Simulation summary

r2SCAN gives Al2 In1 N3 [#9] an average LO phonon energy of 92 meV.

r2SCAN gives Ga1 O1 [#71] an average LO phonon energy of 64 meV.

r²SCAN+rVV10 and r²SCAN predicts that As1 Ga1 S1 Si1 [#156] has an average LO phonon energy of 40 meV.

r2SCAN gives BaGe2 [Pnma] an average LO phonon energy of 14 meV.

r²SCAN+rVV10 and r²SCAN predicts that Ag1 Ga1 Se4 Si1 [#82] has an average LO phonon energy of 29 meV.

r²SCAN+rVV10 and r²SCAN gives Ga1 Sc1 Te3 [#62] an average LO phonon energy of 27 meV.

r2SCAN predicts that Li2 O15 P2 U3 [#141] has an average LO phonon energy of 61 meV.

r2SCAN predicts that Ga2 S2 Se2 Zn1 [#5] has an average LO phonon energy of 35 meV.

r²SCAN+rVV10 and r²SCAN gives H1 I1 O3 [#19] an average LO phonon energy of 58 meV.

r2SCAN predicts that As1 O4 Tl3 [#173] has an average LO phonon energy of 27 meV.

r2SCAN predicts that Cu4 Hf1 Se4 [#121] has an average LO phonon energy of 24 meV.

r²SCAN+rVV10 and r²SCAN gives Cl4 Lu1 Na1 [#60] an average LO phonon energy of 26 meV.

r²SCAN+rVV10 and r²SCAN predicts that Ag2 Ba1 S2 Se2 Si1 [#5] has an average LO phonon energy of 20 meV.

r²SCAN+rVV10 and r²SCAN predicts that alpha-PtO2 [#186] has an average LO phonon energy of 79 meV.

r2SCAN gives half-Heusler ScPdSb an average LO phonon energy of 28 meV.

r2SCAN gives O4 Te1 Zn1 [#30] an average LO phonon energy of 66 meV.

r²SCAN+rVV10 and r²SCAN gives Bi1 Sb1 Sr2 Zn1 [#36] an average LO phonon energy of 18 meV.

r2SCAN predicts that Li1 P1 S4 Zn1 [#82] has an average LO phonon energy of 37 meV.

r2SCAN gives Hf2 N2 O1 [#1] an average LO phonon energy of 77 meV.

r2SCAN predicts that irarsite (IrAsS) [#198] has an average LO phonon energy of 34 meV.

r²SCAN+rVV10 and r²SCAN predicts that Sc2 Sr1 Te4 [#62] has an average LO phonon energy of 26 meV.

r²SCAN+rVV10 and r²SCAN predicts that CaSc2Te4 [P2/m] has an average LO phonon energy of 28 meV.

r²SCAN+rVV10 and r²SCAN gives Ag1 Se1 Te1 Y1 [#4] an average LO phonon energy of 24 meV.

r²SCAN+U predicts that CaCo2O4 [Pnma] has an average LO phonon energy of 69 meV.

r²SCAN+U predicts that Co3 La1 O6 [#12] has an average LO phonon energy of 46 meV.

r²SCAN+rVV10 and r²SCAN gives S4 Tl3 V1 [#217] an average LO phonon energy of 19 meV.

r²SCAN+rVV10 and r²SCAN predicts that Au3 Bi4 Y3 [#220] has an average LO phonon energy of 14 meV.

r2SCAN gives pyrochlore La2Sn2O7 an average LO phonon energy of 62 meV.

r2SCAN predicts that Ga3 K1 [#119] has an average LO phonon energy of 14 meV.

r2SCAN gives O7 Sn2 Tb2 [#227] an average LO phonon energy of 59 meV.

r²SCAN+rVV10 and r²SCAN gives B1 O3 Sb1 [#9] an average LO phonon energy of 67 meV.

r2SCAN gives Au1 Cs1 F6 [#148] an average LO phonon energy of 17 meV.